reaction Ru(CH2CHCHCH2)(PhEt)* → Ru(CH2CHCHCH)(PhEt)* + H* on Ru(0001) precovered with 1.3 PhEt per nm², 1.59 nm² cell, PhEt: ethylbenzene by harmonic transition-state theory on RPBE//rev-vdW-DF2 (remark: an adsorbate's ring lies on the surface, and has nearly left its metal; may be too fast, as any rise to the separated fragments isn't counted; the reactant is unbound in this method, so this means little) => log10(k_f/s⁻¹) at 200 °C 7.1, log10(k_f/s⁻¹) at 300 °C 8.0, log10(k_f/s⁻¹) at 400 °C 8.6
reaction AlH3(N(CH3)3)* → AlH2(N(CH3)3)* + H* on Al/Ni-terminated NiAl(110) precovered with 3.7 (Cp) per nm², lateral cell area: 1.64 nm² by harmonic transition-state theory on r2SCAN+rVV10//rev-vdW-DF2 (remark: the same calculation in rev-vdW-DF2 missed its lab check on clean surfaces' barriers; the layer rearranges into a higher form than its reference, and a lower one may exist; may be too fast, as any rise to the separated fragments isn't counted) => log10(k_f/s⁻¹) at 200 °C 12.5, log10(k_f/s⁻¹) at 300 °C 12.6, log10(k_f/s⁻¹) at 400 °C 12.7, base-10 logarithm of the reaction probability per incident gas molecule at 300 °C, if not blocked by the layer 0.0
gaseous MgCp(SiMe3)⁻, doublet, anion of: (cyclopentadienyl)(trimethylsilyl)magnesium by ωB97X-D3(BJ) (remark: the ion is at best metastable) => net Hirshfeld charge on the Mg atom 0.04 e, Hirshfeld (stockholder) charge of coordinated cyclopentadienyl -0.55 e, Hirshfeld partial charge on SiMe3 -0.49 e, Hirshfeld spin population ρ_spin(Mg) 0.66, Hirshfeld spin density on the cyclopentadienyl ligand 0.15, SiMe3 Hirshfeld spin population 0.19
GaAlAs2 (P-4m2) with Cd on 6.25% of the Al sites (6.8×10²⁰ cm⁻³), ordered alloy, periodic array of neutral dopants, at the undoped r2SCAN lattice, no spin-orbit coupling by r²SCAN (remark: not checked against measurements) => ΔE_V on doping (host-core aligned) 0.118 eV, Bloch spectral weight of the VB edge 90 %, VBM weight on Cd 3.5 %, E_C(doped) − E_C(undoped) with the host cores aligned 0.037 eV, Bloch character retained by the conduction band edge 97 %, atom-projected weight of Cd at the conduction band edge E_C 0.2 %
amorphous In-Ga oxide (In:Ga = 2:1), Ga atom (bonded to 5 O; 2.98 Å from the defect) at interstitial H (charge -1; as H on metal; nearest metals Ga at 1.6 Å, In at 2.1 Å, Ga at 3.0 Å, Ga at 3.1 Å and Ga at 3.4 Å) by r²SCAN (remark: not checked against measurements; a learned potential made the glass; usually not the lowest form at this charge; without the cell's charged background, about 0.2 eV higher per unit of positive charge; with the core hole its sign may differ) => initial-state chemical shift of the Ga 1s binding energy from its mean in the defect-free film -0.32 eV, initial-state Ga 1s core-level binding energy shift relative to the same atom in the defect-free structure -0.14 eV
hexagonal boron nitride, vacant N site next to substitutional C on the B site, at the measured lattice, charge +1, spin 1/2, about C2v symmetry, nucleus: N with 3 B at 1.42 to 1.45 Å, 4.03 Å from the atom with the most spin, mean of 2 alike by HSE => isotropic part of the nitrogen-14 hyperfine tensor 10.6 MHz, ¹⁴N anisotropic hyperfine constant b (A∥ = a + 2b) 1.51 MHz, e²Qq/h (¹⁴N) -0.37 MHz, asymmetry parameter η 0.23, Voronoi spin population of the atom 0.020 electrons, s contribution to the site's PAW-sphere spin magnetisation 0.004 electrons
bare Cu(111), O atom (bonded to C and Al, and to Cu of the surface) of intact adsorbed AlMe2(OiPr), coverage 0.67 per nm² by RPBE ΔSCF on r2SCAN+rVV10 geometries (remark: its lab check passed, but had no case like this) => E_B(O 1s) (E_F = 0, calibrated to one experimental line) 530.86 eV
ferroelectric Pca2_1 Hf0.5Zr0.5O2(001) film sandwiched between W(110) electrodes under short-circuit conditions, 8 cation planes thick, ordered alloy, bcc W strained to fit the film, single domain, polarization counted from cubic fluorite, with Sn in place of all the outermost cations at its top interface, polarized away from the top interface by RPBE on r2SCAN+rVV10 geometries (remark: not checked against measurements; an interface reacted) => out-of-plane electric field in the film (negative when opposite to the polarization) -1.3 MV/cm
Ge(100)-2×1 with the dangling bond of every dimer atom saturated by one Br, etch step (*Ge)2(*GeBr)GeBr + H2O(g) → (*Ge)2GeBr(OH) + *GeHBr (H2O breaking the Ge-Ge dimer bond), 1.28 nm² slab model by r2SCAN+rVV10 (remark: its k-points omit Γ, so the gap may be too wide) => vacuum-referenced highest occupied eigenvalue of the slab prior to the step -6.04 eV, lowest unoccupied level of the slab relative to the vacuum level before reaction -4.78 eV
rutile (titanium dioxide), substitutional Ir on the Ti site, charge -1, atom: Ti with 6 O at 1.90 to 2.00 Å, 2.9 Å from the defect by r2SCAN ΔSCF (remark: such values missed their lab check, which had only other elements) => initial-state Ti 2p binding-energy shift with respect to the pristine crystal -0.17 eV
bare (111)-oriented iridium surface, C atom (in C4H12N2Si; bonded to 3 H and N; one of 4 alike) of reacted SiH2(NMe2)2 (split into C4H12N2Si (on Ir) and 2 × H (on Ir)), θ = 0.98 nm⁻² by r2SCAN ΔSCF on r2SCAN+rVV10 geometries (remark: not checked against measurements; other products may be lower) => initial-state part of the C 1s shift (relative to C bonded to 3 H and N in gaseous SiH2(NMe2)2, after adding the adsorbate-free surface's work function) 1.62 eV
the reaction Rh(EtCp)(cod)* → Rh(cyclo[CH2CH2CHCHCH2CHCHCH])(EtCp)* + H* on Rh(111) precovered with 5.7 CO per nm², 1.57 nm² cell, cod: 1,5-cyclooctadiene by RPBE//rev-vdW-DF2 (remark: the barrier may be too high, as the path starts above the reactants' lowest state; any barrier to entering the layer is left out) => transition-state energy referenced to the vapor-phase reactant 1.23 eV
monoclinic gallium oxide, substitutional Mn on the Ga site, octahedrally coordinated Ga site, q = 0, 4 unpaired electrons, n_d = 1e20 cm⁻³, cell setting with b < c < a by r2SCAN + T-matrix and Boltzmann transport (remark: this method missed its lab check; leaves out scattering by the defect's spin or reorientation) => κ_L along a at 300 K 13.3 W/mK, κ_L along b at 300 K 21.2 W/mK, lattice thermal conductivity perpendicular to the ab plane at 300 K 17.3 W/mK
the gas-phase protolysis RhCl3 + HN(CH3)2 → Rh(N(CH3)2)Cl2 + HCl by PBE0-D3(BJ)//ωB97X-D3(BJ) (remark: the same calculation in ωB97M-V missed its lab check on activation energies; a ground state's spin is unsure) => 298 K activation enthalpy for the triplet channel measured from the separated-reactant asymptote -33.2 kJ mol⁻¹
sapphire (alumina), substitutional Y on the Al site next to substitutional N on the O site, charge 0, spin 1/2, about C1 symmetry, nucleus: Y with 5 O at 2.06 to 2.28 Å and 1 N at 2.31 Å, part of the defect, 2.31 Å from the atom with the most spin by HSE (remark: the isotropic part lacks core polarization) => ⁸⁹Y principal hyperfine coupling constant (smallest in magnitude) -23.3 MHz, ⁸⁹Y HFC principal value (middle in magnitude) -23.5 MHz, ⁸⁹Y HFC principal value (largest in magnitude) -44.6 MHz
alpha-gallium nitride, substitutional S on the N site next to substitutional Fe on the Ga site, charge +1, spin 5/2, about C3v symmetry, nucleus: S with 3 Ga at 2.26 Å and 1 Fe at 2.29 Å, part of the defect, 2.29 Å from the atom with the most spin by DD-PBE0 on HSE06 geometries => C_Q(³³S) 0.87 MHz, Voronoi spin population of the atom 0.129 electrons